Simulation summary

substitutional Rh at the Si site 2.1 Å below the Ru/Si-terminated CsCl-type RuSi(110) surface
functional: rev-vdW-DF2
Rh height above the topmost atoms of the clean surface: -2.09 angstrom
distance of Rh from the ideal lattice position: 0.01 angstrom
nearest Rh–Ru separation: 2.53 angstrom
nearest Rh–Si separation: 2.85 angstrom
Bader effective charge of Rh: -0.15 e
maximum host-atom displacement: 0.12 angstrom